| compound | space group | case | functional | remark | isotropic ⁶⁹Ga hyperfine coupling a [MHz] | axial ⁶⁹Ga hyperfine coupling b (A∥ = a + 2b) [MHz] |
|---|---|---|---|---|---|---|
| wurtzite GaN | P6$_{3}$mc, hexagonal | boron substituting for gallium neighboring zinc substituting for gallium, charge 0, spin 1/2, about C1 symmetry, nucleus: Ga with 4 N at 1.89 to 1.95 Å, 1.94 Å from the atom with the most spin | hybrid DFT (HSE06) | the isotropic part lacks core polarization | -95.7 | 0.70 |